DFT results

We ran HSE on a regular Si-Si bond with added 2 F near the interface of Si4O5N2 on Si(001) (0.1 Å into the amorphous Si4O5N2 from interface 2) (remark: one site in one model; a lower state of another sort isn't counted; not checked against measurements) and found that its binding energy (positive if bound) relative to 2 separate atoms of interstitial F 5.3 Å into the Si (Fermi level at the VBM of Si) is 1.59 eV, its binding energy (positive if bound) relative to 2 separate atoms of interstitial F 5.3 Å into the Si (Fermi level at mid-gap of Si) is 2.72 eV and its binding energy (positive if bound) relative to 2 separate atoms of interstitial F 5.3 Å into the Si (Fermi level at the CBM of Si) is 3.00 eV.